Calculated properties

Q: What does BEEF-vdW give for beta-K3AlF6 [I4/m]?
A: The lattice parameter a is 13.673 angstrom and the c-axis lattice parameter is 8.812 angstrom.